Calculated properties

According to r²SCAN+rVV10, C26H36MnN2O14 (P-1) has an onset of opposite-spin states below the top of the valence band of 1.53 eV and an E_CBM(opposite spin) − E_CBM of 0.00 eV.
According to r²SCAN+U, BiCoF5 (C2/c) has a ∂Eg/∂p of -12.3 meV/GPa, a calculated ∂Eg/∂(ln V) of 1.09 eV, a calculated direct band gap deformation potential ∂Eg,dir/∂ln V of 1.67 eV, a logarithmic derivative of the magnetic moment with respect to volume of 0.03 and a bulk modulus of 88.6 GPa.
At the r²SCAN+rVV10 level, Rb3Ca2Br7 (I4/mmm) shows a Ca–Br nearest-neighbor distance of 2.81 Å and a Rb–Br nearest-neighbor distance of 3.34 Å.
At the r2SCAN level, Sc3PdGa (Cmcm) shows a formation energy per atom of -0.62 eV/atom.
At the r2SCAN level, Ca2ScAlS5 (Cmc21) shows a bulk modulus of 48.8 GPa.
According to r²SCAN+rVV10, C5H7BrO2Pd (P-1) has a second-order elastic constant C11 of 16.7 GPa, a second-order elastic constant C12 of 12.8 GPa, a second-order elastic constant C13 of 6.7 GPa, a second-order elastic constant C22 of 26.7 GPa, a second-order elastic constant C23 of 6.4 GPa and a second-order elastic constant C33 of 22.7 GPa.
At the r2SCAN level, SrZrV2O8 (P-3m1) shows a volume of 15.7 Å^3/atom.
At the r2SCAN level, SrAuIn2 (Cmcm) shows a D(EF) of 0.31 per eV per atom.
According to r2SCAN, Ti2Ni2PdPtAl2 (P-4m2) has a formation energy per atom of -0.75 eV/atom.
According to r2SCAN, Li3CeU2Se6 (C2/m) has an electron effective mass mn* (density of states) of 1.1 m₀, an effective density of states in the conduction band at 300 K of 3e+19 per cm³, an energy of the next same-spin conduction band above the lowest conduction band of 0.23 eV, an effective mass (holes) of 1.2 m₀, a m*_DOS,h of 5.6 m₀ and a NV (300 K) of 3.4e+20 per cm³.
At the HSE06 level, C30H24Cl2CuN4O2 (P-1) shows a calculated bandgap of 2.47 eV.
According to r2SCAN, Sr2NiAgN (P4/mmm) has an unscreened intraband plasma energy of 3.63 eV, a lowest principal unscreened plasma frequency of 2.75 eV, a lowest volume plasmon energy Ep of 9.57 eV, a total solar absorptance of an opaque surface of 52 %, a T_vis of a 10 nm film of 41 % and a spectral width of the indefinite-permittivity range of 0.00 eV.
At the HSE06 level, Cs2LaBiS4 (P2/m) shows a calculated minimum direct band gap of 2.93 eV, a calculated SOC-corrected band gap of 2.09 eV and a calculated lowest direct energy gap with spin–orbit effects of 2.38 eV.
At the r2SCAN level, Ru6ZnGa5 (Cmmm) shows a ħω_p of 6.47 eV, a square root of the mean-square Fermi velocity of 5.26 ×10⁵ m/s, an electrical resistivity times electron MFP of 7.16 ×10⁻¹⁶ Ω m², a ħω_p,min of 6.22 eV, a largest principal plasma frequency of 6.67 eV and a resistivity–mean free path product along the best axis of 6.83 ×10⁻¹⁶ Ω m².
At the HSE06 level, VO2F (P212121) shows a calculated bandgap of 3.51 eV.
At the r2SCAN level, La3Pd2Pt2Ge4 (Immm) shows an interband contribution to ε2 at 3 eV of 9.7 and an interband contribution to ε2 at 5 eV of 8.5.